Simulation summary

Zn-site In (InZn) in Zn<sub>2</sub>Sn<sub>2</sub>PSb<sub>3</sub> [C2] (1 out of 8) was studied in r²SCAN+SOC (remark: doubtful: it includes the strain energy of another functional's geometry), where its ΔE<sub>sub</sub> equals 0.47 eV.
Within PBEsol, the SrAl (11-20) surface [R-3m] (film thickness 6.7 Å) is found to have a work function Φ of 3.17 eV.
Within r2SCAN, a neutral Pd-site vacancy (VPd) (9-fold site) in dipalladium silicide [P4/nmm] (24-atom simulation cell, Si-rich chemical potentials) is found to have an E<sub>f</sub> of 1.04 eV.
Within LDA, Bi substituting for Ti (4-fold site) in BaTi4O6 [P4/mmm] (1 in 12) is found to have an average DOS within approximately ±0.4 eV of the Fermi level of 0.438 states/eV per atom.
Within r2SCAN, the (110) surface of HfZrMoIr [F-43m] (11.5 Å film) is found to have an average DOS within approximately ±0.2 eV of the Fermi level of 0.893 states/eV per atom.
Within LDA, Sc6P2As3Sb [P-1] is found to have an average DOS within approximately ±0.4 eV of the Fermi level of 0.175 states/eV per atom.
Bi-site Hf (HfBi) (site 2 of 2) in Bi<sub>2</sub>O<sub>2</sub>ClBr [P4mm] (1 out of 8) was studied in AM05 (remark: doubtful: it includes the strain energy of another functional's geometry), where its ΔE<sub>sub</sub> equals -3.25 eV.
Ge-site Al (AlGe) (next to 1 Ga and 2 Ge) in Ca<sub>3</sub>Ga<sub>2</sub>Ge<sub>4</sub> [C2/m] (1 out of 12) was studied in PBEsol, where its ΔE<sub>sub</sub> equals 0.42 eV.
Pt substituting for Ni in Rh2NiAl [Fm-3m] (1 in 8) was studied in PBEsol, where its ΔE<sub>sub</sub> equals 0.54 eV.
the MgRu<sub>2</sub>Ge<sub>2</sub> (100) surface [I4/mmm] (film thickness 4.2 Å) was studied in r2SCAN, where its surface energy γ equals 1.69 J/m².
A neutral Co-site vacancy (VCo) (site 1 of 6) in Ta<sub>2</sub>NbMoCo<sub>12</sub> [C2] (32-atom supercell, referenced to the pure elements) was studied in PBEsol, where its E<sub>f</sub> equals 2.07 eV.
Within r2SCAN, a nanosheet of ordered ZrSe<sub>1.5</sub>Te<sub>0.5</sub> [C2/m] (2L) is found to have an E<sub>vac</sub> − E<sub>VBM</sub> of 5.30 eV.
SrCrNiP<sub>2</sub> [F222] was studied in MACE-MPA-0 (machine-learned potential), where its cell volume per atom equals 17.8 Å^3/atom.
the potassium silver trifluoride (100) surface [Pnma] (film thickness 12.3 Å) was studied in PBEsol, where its work function Φ equals 6.12 eV.
Within r2SCAN, the Pd<sub>5</sub>Au (010) surface [C2/m] (film thickness 16.6 Å) is found to have a work function Φ of 4.75 eV.
the quartz-type germanium oxide (10-11) surface (film thickness 10.3 Å) was studied in EV93, where its E<sub>vac</sub> − E<sub>CBM</sub> equals 5.82 eV.